Calculated properties

Within rev-vdW-DF2, Al(iPr-amd)(CH3) adsorbed on the aluminum-terminated NiAl(100) slab (iPr-amd: N,N'-diisopropylacetamidinate) is found to have a shortest bond from adsorbate Al to surface Al of 2.51 Å, a shortest bond from adsorbate C to surface Al of 2.07 Å, a shortest bond from adsorbate N to surface Al of 2.01 Å, a longest Al-C bond length within the adsorbate of 2.52 Å, a longest C-C bond length within the adsorbate of 1.53 Å and a Al-N bond length within the adsorbate of 1.99 Å.